HSE06 ΔSCF on r2SCAN geometries predicts that a Ga atom (with a share of the trapped electrons; neighbours O at 1.86, 1.87 and 1.97 Å; nearest metal Ga at 2.39 Å; 2.34 Å from the defect) at interstitial H (charge -1; as a hydroxyl; nearest metals Ga at 2.3 Å, Zn at 2.5 Å, In at 2.6 Å, Ga at 3.1 Å and In at 3.1 Å) in a-InGaZnO (In:Ga:Zn = 2:3:1) (remark: not checked against measurements; a learned potential made the glass; metals trap two of the electrons, and in HSE06 such forms are almost never as stable as charge +1; includes a lasting rearrangement of the glass; without the cell's charged background, about 0.2 eV higher per unit of positive charge) has an EB(Ga 2p) − ⟨EB(Ga 2p, defect-free film)⟩ of -0.50 eV.